[r2SCAN] K2AgSb (Cmcm), -2.25% uniaxial strain along [100]: lowest optical phonon at the zone centre (negative if imaginary) = 55.48 cm⁻¹, mean electronic relative permittivity = 6.503, long-wavelength refractive index (mean over directions) = 2.550